Calculated properties

clean Al(111), ordered monolayer of the thiol C18H38S (R-SH → RS* + ½ H2, R = octadecyl), molecules packed at 3.63 per nm², 1 to a cell
functional: r²SCAN+rVV10 on rev-vdW-DF2 geometries
remark: not checked against measurements
substrate work function before coating: 4.17 eV

clean Cu(110), ordered monolayer of the amine C4H11N (R-NH2 → RNH2*, R = butyl), molecules packed at 3.72 per nm², 1 to a cell
functional: rev-vdW-DF2
remark: not checked against measurements
substrate work function before coating: 4.74 eV

clean Pt(111), ordered monolayer of the carboxylic acid C7H5F9O2 (R-COOH → RCOO* + ½ H2, R = 1H,1H,2H,2H-perfluorohexyl), molecules packed at 2.5 per nm², 1 to a cell
functional: optB88-vdW on rev-vdW-DF2 geometries
remark: not checked against measurements; noisy by about 0.05 eV
substrate work function before coating: 5.98 eV

clean Ta(110), ordered monolayer of the carboxylic acid C12H25NO2 (R-COOH → RCOO* + ½ H2, R = 11-aminoundecyl), molecules packed at 5.21 per nm², 2 to a cell
functional: r²SCAN+rVV10 on rev-vdW-DF2 geometries
remark: not checked against measurements
substrate work function before coating: 5.00 eV